First-principles data

Experimentally, InSe (phase not stated) has an electron mass of 0.143 m_e. With PBE+D3(BJ), we obtain for epsilon-InSe in P$\bar{6}$m2, no. 187 (remark: doubtful: the gap is so narrow that the bands may be inverted) a conduction-band effective mass of 0.06 m_e.
With PBE, we obtain for monoclinic PdTeSe in C2/m, no. 12 a volume per atom of 22.8 Å³ per atom.